[r2SCAN] substitutional C on a Si site at the C54 TiSi2(001)/Ta-terminated WC-type TaN(0001) coincidence interface, one solute atom per 1.38 nm², matched at 7:19 surface cells, rotated by 4.2°, TaN strained by -1.2% and -1.8%, with a the shortest axis and c the longest (remark: not checked against measurements; an idealized interface, with no sites tried inside the TaN; the host has moments that may be an artifact; a lower, rearranged form on a fracture surface isn't counted; may depend strongly on the coverage; the conductor would break within itself first): free-surface segregation energy from its most stable form, off the lattice sites beside an empty Si site, in bulk TiSi2 (negative if bound) (solute on the TiSi2 fracture surface) = -2.42 eV